DFT results

SiH2(NHtBu)2 adsorbed on Ru(0001), with a full layer of H in fcc hollows, associative (non-dissociative) adsorption at 0.63 nm⁻² by vdW-DF2 (remark: at best metastable, as a reacted form is lower in r2SCAN+rVV10) → shortest H_ads–Ru_surf bond distance 1.68 Å